crystal & symmetry & functional & result \\
\hline
Hf3TiN4Se2 & Cm & PET-OMat-S (machine-learned potential) & transverse sound velocity v_t of the polycrystalline aggregate 2.868 km s⁻¹; Debye temperature (elastic) 388.5 K \\
Sc2N & I41/amd, tetragonal & DFT-PBEsol & DOS within ~0.2 eV of E_F 0.980 states/eV per atom \\